| Compound | Space group | Method | Result |
|---|---|---|---|
| Al7Cu2Mg3 | R-3m | r²SCAN | mean Bader basin volume (Mg) 7.0 Å³; mean Bader basin volume (Cu) 26.1 Å³; mean Bader basin volume (Al) 18.9 Å³ |
| hexagonal FeBaO3 | - | r2SCAN+U | largest spin moment within a sphere 3.80 μB; mean spin splitting in the top 1 eV of filled states 0.014 eV; mean spin splitting in the bottom 1 eV of empty states 0.008 eV; largest spin polarisation of a current 0.0 %; best other order less best altermagnet 0.2 meV per magnetic atom |